Calculated properties

Sc2PdSb2 in R3m, #160, interstitial H (H_{i}) by r2SCAN+rVV10 -> single-atom hydrogen binding energy in the host -0.68 eV, relaxation volume of one H interstitial 0.5 Å3, change in total magnetic moment of the cell on adding one H atom 0.00 μ_B
γ-Fe2SiO4 in Fd-3m, #227, interstitial H (H_{i}) by r2SCAN+U -> single-atom hydrogen binding energy in the host -2.25 eV, relaxation volume of one H interstitial 6.6 Å3, change in total magnetic moment of the cell on adding one H atom 1 μ_B
NdRu2P2 in I4/mmm, #139, interstitial H (H_{i}) by r²SCAN (remark: 4f moments left out) -> single-atom hydrogen binding energy in the host -0.56 eV, relaxation volume of one H interstitial 7.0 Å3, change in total magnetic moment of the cell on adding one H atom 0.00 μ_B
Sr3Sc2Si3O12 in Ia-3d, #230, interstitial H (H_{i}) by r²SCAN (remark: may include the filling of a band) -> single-atom hydrogen binding energy in the host -2.25 eV